Calculated properties

With DFT (r2SCAN), we obtain for Li3Mg2OsO6 (C2/m) a cohesive energy with SOC of 4.95 eV/atom. With DFT (r2SCAN), we obtain for O4PtS (P42/m, no. 84) a cohesive energy with SOC of 4.22 eV/atom. Calculations on HfO12P3Ta (R3c, no. 161) with DFT (r2SCAN) yield a cohesive energy with SOC of 6.26 eV/atom. With r2SCAN+rVV10, we obtain for TaF5 (Pnma) a cohesive energy with SOC of 5.52 eV/atom. With r2SCAN+rVV10, we obtain for aluminum iridium chloride (AlIrCl6) (C2, no. 5) a cohesive energy with SOC of 3.61 eV/atom. With DFT (r2SCAN), we obtain for scandium tungsten oxide (Sc2W3O12) (P2/c, no. 13) a cohesive energy with SOC of 6.58 eV/atom. Calculations on LiTaO3 (R3m) with DFT (r2SCAN) yield a cohesive energy with SOC of 6.36 eV/atom. With DFT (r2SCAN), we obtain for potassium osmium oxide (K2OsO4) (C2/m, no. 12) a cohesive energy with SOC of 4.49 eV/atom.